Computed values

## Al vacancy on Al-terminated A15 Mo3Al(111), ideal cut, lowest-energy termination
DFT-PBEsol results
remark: not checked against measurements; its lowest form is Al vacancy plus Al on Mo's site plus Mo on Al's site; this ideal face wouldn't be stable in equilibrium
effective formation energy (against the bulk, stoichiometric crystal at 300 °C): 0.42 eV

## V_Si on Si-terminated B20-RhSi(111), ideal cut, lowest-energy termination
DFT-PBEsol results
remark: not checked against measurements; this ideal face wouldn't be stable in equilibrium
effective formation energy (against the bulk, stoichiometric crystal at 300 °C): 0.47 eV

## the Ni adatom on Al/Ni-terminated CsCl-type NiAl(110), ideal cut
DFT (r2SCAN) results
remark: not checked against measurements; uses lower magnetic states in which it wasn't relaxed
effective formation energy (against the bulk, stoichiometric crystal at 300 °C): 1.50 eV

## tetragonal Ta2Si (ditantalum silicide) [I4/mcm], Ta-site vacancy
DFT (r2SCAN) results
remark: this method missed its lab check on diffusion in compounds
effective formation energy (stoichiometric crystal at 300 °C): 2.74 eV

## orthorhombic PdSi (palladium monosilicide) [Pnma], Pd self-interstitial
RPBE results
remark: not checked against measurements
effective formation energy (stoichiometric crystal at 300 °C): 1.90 eV

## Mo5Si3 [I4/mcm], Mo-Si divacancy
DFT (r2SCAN) results
remark: this method missed its lab check on diffusion in compounds
effective formation energy (stoichiometric crystal at 300 °C): 2.65 eV

## monoclinic AuAl intermetallic [P2_1/m], Al self-interstitial, cell with β = 92°
DFT (r2SCAN) results
remark: not checked against measurements
effective formation energy (stoichiometric crystal at 300 °C): 1.96 eV

## Ta vacancy on the Si/Ta-terminated (11-20) surface of C40 TaSi2, ideal cut, lowest-energy termination
DFT (r2SCAN) results
remark: not checked against measurements; a lower form of the defect may exist; this ideal face wouldn't be stable in equilibrium
effective formation energy (against the bulk, stoichiometric crystal at 300 °C): 0.08 eV

## monoclinic Al8Mo3 intermetallic [C2/m], Al-site vacancy, cell with β = 101°
RPBE results
remark: the same calculation in r2SCAN missed its lab check on diffusion in compounds
effective formation energy (stoichiometric crystal at 300 °C): 1.92 eV

## cubic OsAl intermetallic [Pm-3m], Os self-interstitial
RPBE results
remark: not checked against measurements; uses lower magnetic states in which it wasn't relaxed
effective formation energy (stoichiometric crystal at 300 °C): 5.76 eV

## cubic CoSi2 (cobalt disilicide) [Fm-3m], Si_Co–V_Co defect complex
RPBE results
remark: the same calculation in r2SCAN missed its lab check on diffusion in compounds
effective formation energy (stoichiometric crystal at 300 °C): 1.42 eV

## cubic CoSi (cobalt monosilicide) [P2_13], Co_Si–V_Si defect complex
DFT (r2SCAN) results
remark: this method missed its lab check on diffusion in compounds; uses lower magnetic states in which it wasn't relaxed
effective formation energy (stoichiometric crystal at 300 °C): 2.27 eV